First-principles data

| formula | symmetry | theory | calculated band-gap energy [eV] |
|---|---|---|---|
| HfTi$_2$Au | P4/mmm, #123 | HISS | 0.00 |